Computed values

As3Ga4P (#215) by HSE06 hybrid DFT (remark: doubtful: it includes the strain energy of another functional's geometry) -> formation energy referenced to the F-43m phases of GaP and GaAs 6.078 meV per atom